First-principles data

PtNi4 (I4/m); GGA-PBEsol; density of states within about 0.4 eV of the Fermi energy 1.489 states/eV per atom; degree of spin polarisation around EF -53.68 %; max. atomic spin moment ms 0.654 μB
Cr2S3Se (P3m1), neutral Se-on-Cr antisite defect (SeCr) (next to 3 S and 3 Se), 24-atom cell, from the pure elements; vdW-DF-C09 (remark: doubtful: it includes the strain energy of another functional's geometry); formation enthalpy 5.5 eV
Y3PdAuAgIn3 (P3), neutral Y vacancy (VY), 27-atom cell, from the pure elements; r²SCAN (remark: doubtful); formation enthalpy 3.1 eV
Ti2TaZn6 (P6/mmm), Ag atom occupying a Zn lattice site (AgZn), 1 in 18; r²SCAN+SOC; density of states within about 0.4 eV of the Fermi energy 0.648 states/eV per atom